Calculated properties

r2SCAN+rVV10 run on Cs2AuBr7 in I4/mmm finished: electron density-of-states effective mass = 1.4 m_e, CB effective density of states at 300 K = 4.4e+19 cm^-3, energy of the next conduction band above the lowest one = 0.71 eV, mh = 0.77 m_e, mdh* = 8.0 m_e, effective density of states in the valence band at 300 K = 5.6e+20 cm^-3
DFT-r2SCAN run on KLiTiO3 in Cmcm finished: electron density-of-states effective mass = 3.0 m_e, CB effective density of states at 300 K = 1.3e+20 cm^-3, energy of the next conduction band above the lowest one = 0.81 eV, mh = 2.3 m_e, mdh* = 6.8 m_e, effective density of states in the valence band at 300 K = 4.5e+20 cm^-3
r2SCAN+rVV10 run on C10H11NO2 in P21 finished: electron density-of-states effective mass = 8.8 m_e, CB effective density of states at 300 K = 6.5e+20 cm^-3, energy of the next conduction band above the lowest one = 0.00 eV, mh = 45 m_e, mdh* = 19 m_e, effective density of states in the valence band at 300 K = 2e+21 cm^-3
DFT-r2SCAN run on SrPtTeO6 in P312 finished: electron density-of-states effective mass = 5.2 m_e, CB effective density of states at 300 K = 3e+20 cm^-3, energy of the next conduction band above the lowest one = 0.43 eV, mh = 5.5 m_e, mdh* = 8.8 m_e, effective density of states in the valence band at 300 K = 6.6e+20 cm^-3
DFT-r2SCAN run on ScNbO4 in I41/a finished: electron density-of-states effective mass = 8.2 m_e, CB effective density of states at 300 K = 5.9e+20 cm^-3, energy of the next conduction band above the lowest one = 0.00 eV, mh = 2.5 m_e, mdh* = 4.4 m_e, effective density of states in the valence band at 300 K = 2.3e+20 cm^-3
DFT-r2SCAN run on Rb4La3PuO8 in R-3m finished: electron density-of-states effective mass = 1.0 m_e, CB effective density of states at 300 K = 2.5e+19 cm^-3, energy of the next same-spin conduction band above the lowest conduction band = 0.00 eV, energy offset to the CBM of the other spin channel = 0.06 eV, mdh* = 9.1 m_e, effective density of states in the valence band at 300 K = 6.9e+20 cm^-3
DFT-r2SCAN run on LiBa4W2N7 in P2/c finished: electron density-of-states effective mass = 2.2 m_e, CB effective density of states at 300 K = 8.3e+19 cm^-3, energy of the next conduction band above the lowest one = 0.00 eV, mh = 7.8 m_e, mdh* = 5.7 m_e, effective density of states in the valence band at 300 K = 3.4e+20 cm^-3
r2SCAN+rVV10 run on C9H9BN6O3 in P63/m finished: electron density-of-states effective mass = 2.7 m_e, CB effective density of states at 300 K = 1.1e+20 cm^-3, energy of the next conduction band above the lowest one = 0.06 eV, mh = 3.9 m_e, mdh* = 4.4 m_e, effective density of states in the valence band at 300 K = 2.3e+20 cm^-3
r2SCAN+rVV10 run on Pa2BrCl8 in C2/m finished: electron density-of-states effective mass = 7.2 m_e, CB effective density of states at 300 K = 4.8e+20 cm^-3, energy of the next same-spin conduction band above the lowest conduction band = 0.12 eV, energy offset to the CBM of the other spin channel = 0.41 eV, mh = 18 m_e, mdh* = 11 m_e
DFT-r2SCAN run on BaScIrO6 in P312 finished: electron density-of-states effective mass = 14 m_e, CB effective density of states at 300 K = 1.4e+21 cm^-3, energy of the next same-spin conduction band above the lowest conduction band = 0.27 eV, mh = 8.4 m_e, mdh* = 8.3 m_e, effective density of states in the valence band at 300 K = 6e+20 cm^-3
r2SCAN+rVV10 run on Fr4PuO5 in I4 finished: electron density-of-states effective mass = 20 m_e, CB effective density of states at 300 K = 2.2e+21 cm^-3, energy of the next same-spin conduction band above the lowest conduction band = 0.10 eV, mdh* = 22 m_e, effective density of states in the valence band at 300 K = 2.5e+21 cm^-3, spacing between the uppermost valence band and the next one of like spin = 0.75 eV
DFT-r2SCAN run on Lu2Te4O11 in C2/c finished: electron density-of-states effective mass = 6.0 m_e, CB effective density of states at 300 K = 3.7e+20 cm^-3, energy of the next conduction band above the lowest one = 0.00 eV, mh = 2.6 m_e, mdh* = 3.0 m_e, effective density of states in the valence band at 300 K = 1.3e+20 cm^-3